Calculated properties

| crystal | case | functional | remark | result |
|---|---|---|---|---|
| bare W(110) slab | reaction HfCp2Me2 → Hf(C5H5)2Me* + Me* (HfCp2Me2 = bis(cyclopentadienyl)dimethylhafnium) at a full inhibitor layer of butanethiol (bound by BuSH → C4H9S* + ½ H2; 6.1 per nm²), 1.48 nm² supercell | optB88-vdW//r²SCAN+rVV10 | not checked against measurements; a surface atom is drawn up, over an unknown barrier; from a constrained structure, not a true saddle | apparent activation energy relative to the separated reactants 7.84 eV; reaction barrier from the adsorbed state 8.43 eV |
| non-crystalline HfO$_{2}$ with 6.7 surface OH groups per square nanometer | reaction [C6H5N]H* + ZnEt2 → [C6H5N]ZnEt* + C2H6 (ZnEt2 = diethylzinc) at a full inhibitor layer of aniline (bound by aniline + OH* → C6H6N* + H2O; 4.2 per nm²), 1.19 nm² supercell | optB88-vdW//r²SCAN+rVV10 | not checked against measurements; one patch of a glass that a learned potential made | apparent activation energy relative to the separated reactants 1.09 eV; reaction barrier from the adsorbed state 1.77 eV; adsorbed-product state energy with respect to the isolated reactants -0.48 eV; reaction energy from the separated reactants to the separated products -0.38 eV |
| bare Ru(0001) slab | reaction Ru(tmm)(CO)3 → Ru(tmm)(CO)2* + CO* (Ru(tmm)(CO)3 = tricarbonyl(trimethylenemethane)ruthenium) at a full inhibitor layer of FC6H4NH2 (bound by FC6H4NH2 → C6H5NF* + ½ H2; 2.5 per nm²), less one molecule per cell,, 1.57 nm² supercell | rev-vdW-DF2//r²SCAN+rVV10 | not checked against measurements; the top may be a constrained point on the way into the layer | apparent activation energy relative to the separated reactants 0.06 eV; shift of the transition-state energy by the inhibitor, inhibited less uninhibited surface, each at its best site 3.40 eV |
| bare Ir(111) slab | reaction Ru(EtCp)2 → Ru(EtCp)* + EtCp* (Ru(EtCp)2 = bis(ethylcyclopentadienyl)ruthenium) at a full inhibitor layer of (dimethylamino)trimethylsilane (bound by SiMe3(NMe2) → SiC5H14N* + ½ H2; 1.9 per nm²), 1.59 nm² supercell | r²SCAN+rVV10 | not checked against measurements; a higher saddle may lie on the way; the inhibitors move aside, over an unknown barrier; the top may be a constrained point on the way into the layer | apparent activation energy relative to the separated reactants 1.69 eV; shift of the transition-state energy by the inhibitor, inhibited less uninhibited surface, each at its best site 4.10 eV |
| bare TiN(100) surface | reaction Ru(acac)2(CO)2 → C12H13O6Ru* + H* (by C-H scission, with the H going to the surface's N; Ru(acac)2(CO)2 = bis(acetylacetonato)dicarbonylruthenium) at a full inhibitor layer of bis(dimethylamino)dimethylsilane (bound by SiMe2(NMe2)2 → SiC4H12N* + C2H6N*; 1.1 per nm²), 1.78 nm² supercell | r²SCAN+rVV10 | not checked against measurements | apparent activation energy relative to the separated reactants 0.34 eV; reaction barrier from the adsorbed state 1.39 eV; shift of the transition-state energy by the inhibitor, inhibited less uninhibited surface, each at its best site 2.59 eV; adsorbed-product state energy with respect to the isolated reactants 0.15 eV |
| methylated amorphous SiO$_{2}$ with 2.8 × 10¹⁴ Si-CH$_{3}$/cm² and 1.4 × 10¹⁴ OH/cm² (SiOCH model) | reaction O-H* + Ru(acac)2(CO)2 → O-Ru(acac)(CO)2* + Hacac (Ru(acac)2(CO)2 = bis(acetylacetonato)dicarbonylruthenium) at a full inhibitor layer of (dimethylamino)trimethylsilane (bound by SiMe3(NMe2) + H* → SiC3H9* + C2H7N; 0.7 per nm²), 1.45 nm² supercell | HSE06-D3(BJ)//r²SCAN+rVV10 | not checked against measurements; from a constrained structure, not a true saddle; one patch of a glass that a learned potential made; the slab may have a lower form; the top may be a constrained point on the way into the layer | apparent activation energy relative to the separated reactants 0.68 eV; shift of the transition-state energy by the inhibitor, inhibited less uninhibited surface, each at its best site 0.62 eV |
| a-WO$_{3}$ with 4.1 OH/nm² (W native oxide model) | reaction Ru(EtCp)(dmpd) → C14H19Ru* + H* (by C-H scission; Ru(EtCp)(dmpd) = (2,4-dimethylpentadienyl)(ethylcyclopentadienyl)ruthenium), 1.46 nm² supercell | HSE06-D3(BJ)//r²SCAN+rVV10 | r2SCAN+rVV10 missed its lab check on barriers; from a constrained structure, not a true saddle; its electronic state is in doubt; one patch of a glass that a learned potential made | apparent activation energy relative to the separated reactants 1.34 eV |
| Si-OH/Ge-H-terminated Si$_{0.5}$Ge$_{0.5}$(100), every dimer having OH on its Si and H on its Ge, on alternate sides of the row | reaction O-[C3H9Si]* + MoO2Cl2 → O-MoOCl2(O[C3H9Si])* at a full inhibitor layer of (dimethylamino)trimethylsilane (bound by SiMe3(NMe2) + H* → SiC3H9* + C2H7N; 3.3 per nm²), less one molecule per cell,, 1.22 nm² supercell | rev-vdW-DF2//r²SCAN+rVV10 | not checked against measurements; one random arrangement of the alloy | apparent activation energy relative to the separated reactants 0.97 eV; reaction barrier from the adsorbed state 1.63 eV; adsorbed-product state energy with respect to the isolated reactants -0.24 eV |
| model of the native oxide film on cobalt, wurtzite CoO(0001) with bridging OH at a surface density of 5.7 nm⁻² | reaction C3H9Si* + H2O → C3H10OSi + H* at a full inhibitor layer of (dimethylamino)trimethylsilane (bound by SiMe3(NMe2) + H* → SiC3H9* + C2H7N; 2.8 per nm²), 1.40 nm² supercell | rev-vdW-DF2//r²SCAN+rVV10 | r2SCAN+rVV10 missed its lab check on layers' densities and losses; a higher saddle may lie on the way; a lower path may exist; the saddle covers only part of the step; this method nearly closes the oxide's gap | apparent activation energy relative to the separated reactants 0.75 eV |
| hydroxylated rutile SnO2(110), with 4.7 terminal OH and 4.7 bridging OH per nm² | reaction O-[C3H9Si]* + Hf(NMe2)4 → O-Hf(NMe2)3* + [C3H9Si]NMe2 (Hf(NMe2)4 = tetrakis(dimethylamido)hafnium) at a full inhibitor layer of (dimethylamino)trimethylsilane (bound by SiMe3(NMe2) + H* → SiC3H9* + C2H7N; 2.3 per nm²), 1.29 nm² cell | HSE06-D3(BJ)//r²SCAN+rVV10 | not checked against measurements; a higher saddle may lie on the way; an unconfirmed saddle; may be too low, as electrons probably enter the slab's coarsely sampled conduction band; other bonds change too; sensitive to the slab's thickness; the true top may be higher | apparent activation energy relative to the separated reactants 1.30 eV; reaction barrier from the adsorbed state 1.92 eV |
| bare Pt(111) slab | reaction [C5H4N]* + Hf(NMe2)4 → NMe2* + [C5H4N]Hf(NMe2)3* (Hf(NMe2)4 = tetrakis(dimethylamido)hafnium) at a full inhibitor layer of pyridine (bound by pyridine → C5H4N* + ½ H2; 4.2 per nm²), 1.67 nm² supercell | optB88-vdW//r²SCAN+rVV10 | not checked against measurements; from a constrained structure, not a true saddle | apparent activation energy relative to the separated reactants 2.79 eV; reaction barrier from the adsorbed state 3.66 eV |
| bare Mo(110) slab | reaction MoO2Cl2 → MoOCl2* + O* at a full inhibitor layer of hexanethiol (bound by HexSH → C6H13S* + ½ H2; 5.9 per nm²), less one molecule per cell,, 1.54 nm² supercell | rev-vdW-DF2//r²SCAN+rVV10 | not checked against measurements; the inhibitors move aside, over an unknown barrier; the reference layer relaxed to a lower form; the top may be a constrained point on the way into the layer | apparent activation energy relative to the separated reactants -0.11 eV; shift of the transition-state energy by the inhibitor, inhibited less uninhibited surface, each at its best site 4.54 eV |
| amorphous Al2O3 with 7.2 OH per nm² | reaction [C6H5N]H* + InCp → [C6H5N]In* + CpH (InCp = (cyclopentadienyl)indium) at a full inhibitor layer of aniline (bound by aniline + OH* → C6H6N* + H2O; 4.5 per nm²), 1.11 nm² cell | optB88-vdW//r²SCAN+rVV10 | not checked against measurements; from a constrained structure, not a true saddle; one patch of a glass that a learned potential made; the slab has a lower form | apparent activation energy relative to the separated reactants 3.46 eV; reaction barrier from the adsorbed state 3.90 eV |
| a-Si$_{3}$N$_{4}$ with an areal density of 4.3 per nm² for NH$_{2}$ and 4.3 per nm² for NH | reaction Ru(tmm)(CO)3 → Ru(tmm)(CO)2* + CO (Ru(tmm)(CO)3 = tricarbonyl(trimethylenemethane)ruthenium) at a full inhibitor layer of octylphosphonic acid (bound by OctPO3H2 + NH2* → PC8H18O3* + NH3; 4.3 per nm²), less one molecule per cell,, 1.16 nm² supercell | HSE06-D3(BJ)//r²SCAN+rVV10 | not checked against measurements; a lower path may exist; a structure isn't fully relaxed; energies may be too low, as the slab itself rearranged; from a constrained structure, not a true saddle; its edge-sharing tetrahedra may be unusually reactive; one patch of a glass that a learned potential made; the reference layer relaxed to a lower form; the slab has a lower form | apparent activation energy relative to the separated reactants 6.28 eV; reaction barrier from the adsorbed state 6.95 eV; shift of the transition-state energy by the inhibitor, inhibited less uninhibited surface, each at its best site 5.43 eV |
| bare Co(0001) slab | reaction CoCp2 → Co(C5H5)* + C5H5* (CoCp2 = bis(cyclopentadienyl)cobalt) at a full inhibitor layer of acetic acid (bound by AcOH → C2H3O2* + ½ H2; 6.8 per nm²), less one molecule per cell,, 1.47 nm² supercell | rev-vdW-DF2//r²SCAN+rVV10 | not checked against measurements; a structure isn't fully relaxed; from a constrained structure, not a true saddle; the inhibitors move aside, over an unknown barrier | apparent activation energy relative to the separated reactants 3.77 eV; shift of the transition-state energy by the inhibitor, inhibited less uninhibited surface, each at its best site 4.63 eV |
| native-oxide model for ruthenium consisting of a disordered RuO$_{2}$ layer on Ru(0001) with 3.8 OH per square nanometre | reaction Ru(EtCp)2 → C14H17Ru* + H* (by C-H scission; Ru(EtCp)2 = bis(ethylcyclopentadienyl)ruthenium) at a full inhibitor layer of butylphosphonic acid (bound by BuPO3H2 + OH* → PC4H10O3* + H2O; 3.8 per nm²), less one molecule per cell,, 1.57 nm² supercell | r²SCAN+rVV10 | not checked against measurements; a higher saddle may lie on the way; an unconfirmed saddle; its electronic state is in doubt; one patch of a glass that a learned potential made; the reference layer relaxed to a lower form | apparent activation energy relative to the separated reactants 1.16 eV; shift of the transition-state energy by the inhibitor, inhibited less uninhibited surface, each at its best site 1.59 eV |
| bare Cu(111) slab | reaction NiCp2 → C10H9Ni* + H* (by C-H scission; NiCp2 = bis(cyclopentadienyl)nickel) at a full inhibitor layer of aniline (bound by aniline → C6H6N* + ½ H2; 5.4 per nm²), less one molecule per cell,, 1.48 nm² supercell | rev-vdW-DF2//r²SCAN+rVV10 | not checked against measurements | apparent activation energy relative to the separated reactants 2.46 eV; reaction barrier from the adsorbed state 2.98 eV; shift of the transition-state energy by the inhibitor, inhibited less uninhibited surface, each at its best site 2.34 eV; adsorbed-product state energy with respect to the isolated reactants 2.00 eV |